{"formula": "AuBa₂P₂", "sg": "C2/m, monoclinic", "xc": "r²SCAN+rVV10", "imaginary dielectric function ε2 (interband only) at 0.5 eV": 2.1, "imaginary dielectric function ε2 (interband only) at 0.75 eV": 2.7, "imaginary dielectric function ε2 (interband only) at 1 eV": 4.3, "imaginary dielectric function ε2 (interband only) at 1.25 eV": 7.0, "imaginary dielectric function ε2 (interband only) at 1.5 eV": 9.3, "imaginary dielectric function ε2 (interband only) at 2 eV": 11}
{"formula": "CaMn2C2", "sg": "I4/mmm", "xc": "r2SCAN meta-GGA", "imaginary dielectric function ε2 (interband only) at 0.5 eV": 23, "imaginary dielectric function ε2 (interband only) at 0.75 eV": 19, "imaginary dielectric function ε2 (interband only) at 1 eV": 13, "imaginary dielectric function ε2 (interband only) at 1.25 eV": 16, "imaginary dielectric function ε2 (interband only) at 1.5 eV": 13, "imaginary dielectric function ε2 (interband only) at 2 eV": 12}
{"formula": "ThNi4Cd", "sg": "F-43m", "xc": "r2SCAN meta-GGA", "imaginary dielectric function ε2 (interband only) at 0.5 eV": 63, "imaginary dielectric function ε2 (interband only) at 0.75 eV": 80, "imaginary dielectric function ε2 (interband only) at 1 eV": 41, "imaginary dielectric function ε2 (interband only) at 1.25 eV": 39, "imaginary dielectric function ε2 (interband only) at 1.5 eV": 32, "imaginary dielectric function ε2 (interband only) at 2 eV": 19}
{"formula": "La4Ir2Ag5", "sg": "P2/m", "xc": "r2SCAN meta-GGA", "imaginary dielectric function ε2 (interband only) at 0.5 eV": 80, "imaginary dielectric function ε2 (interband only) at 0.75 eV": 49, "imaginary dielectric function ε2 (interband only) at 1 eV": 35, "imaginary dielectric function ε2 (interband only) at 1.25 eV": 27, "imaginary dielectric function ε2 (interband only) at 1.5 eV": 22, "imaginary dielectric function ε2 (interband only) at 2 eV": 16}
{"formula": "AgCu₃Sr₂P₄", "sg": "P4̄m2, tetragonal", "xc": "r2SCAN meta-GGA", "imaginary dielectric function ε2 (interband only) at 3 eV": 8.6, "imaginary dielectric function ε2 (interband only) at 5 eV": 8.4}
{"formula": "NbAlB4", "sg": "P6/mmm", "xc": "r2SCAN meta-GGA", "imaginary dielectric function ε2 (interband only) at 0.5 eV": 15, "imaginary dielectric function ε2 (interband only) at 0.75 eV": 20, "imaginary dielectric function ε2 (interband only) at 1 eV": 28, "imaginary dielectric function ε2 (interband only) at 1.25 eV": 27, "imaginary dielectric function ε2 (interband only) at 1.5 eV": 24, "imaginary dielectric function ε2 (interband only) at 2 eV": 24}
{"formula": "Nb₃ScCa₄N₈", "sg": "R3̄m, rhombohedral", "xc": "r2SCAN meta-GGA", "imaginary dielectric function ε2 (interband only) at 0.5 eV": 5.0, "imaginary dielectric function ε2 (interband only) at 0.75 eV": 6.8, "imaginary dielectric function ε2 (interband only) at 1 eV": 2.6, "imaginary dielectric function ε2 (interband only) at 1.25 eV": 1.2, "imaginary dielectric function ε2 (interband only) at 1.5 eV": 0.55, "imaginary dielectric function ε2 (interband only) at 2 eV": 0.38}
{"formula": "ZnNi₂Hf", "sg": "Fm3̄m, cubic", "xc": "r2SCAN meta-GGA", "imaginary dielectric function ε2 (interband only) at 0.5 eV": 63, "imaginary dielectric function ε2 (interband only) at 0.75 eV": 65, "imaginary dielectric function ε2 (interband only) at 1 eV": 32, "imaginary dielectric function ε2 (interband only) at 1.25 eV": 12, "imaginary dielectric function ε2 (interband only) at 1.5 eV": 8.4, "imaginary dielectric function ε2 (interband only) at 2 eV": 14}
{"formula": "Ga₄Mg₇Sr₃", "sg": "C2/m, monoclinic", "xc": "r2SCAN meta-GGA", "imaginary dielectric function ε2 (interband only) at 0.5 eV": 60, "imaginary dielectric function ε2 (interband only) at 0.75 eV": 53, "imaginary dielectric function ε2 (interband only) at 1 eV": 46, "imaginary dielectric function ε2 (interband only) at 1.25 eV": 32, "imaginary dielectric function ε2 (interband only) at 1.5 eV": 25, "imaginary dielectric function ε2 (interband only) at 2 eV": 16}
{"formula": "Sc3GaO", "sg": "Pm-3m", "xc": "r2SCAN meta-GGA", "imaginary dielectric function ε2 (interband only) at 3 eV": 11, "imaginary dielectric function ε2 (interband only) at 5 eV": 9.3}
{"formula": "CuFe₂Ge₂", "sg": "Pmma, orthorhombic", "xc": "r2SCAN meta-GGA", "imaginary dielectric function ε2 (interband only) at 3 eV": 17, "imaginary dielectric function ε2 (interband only) at 5 eV": 9.2}
{"formula": "gamma-Zn₈Ag₅", "xc": "r2SCAN meta-GGA", "imaginary dielectric function ε2 (interband only) at 3 eV": 11, "imaginary dielectric function ε2 (interband only) at 5 eV": 2.6}